First-principles data

Ag5FBr4 (I4/mmm) by SevenNet-0 (machine-learned potential) => ΔEf -0.5 eV atom⁻¹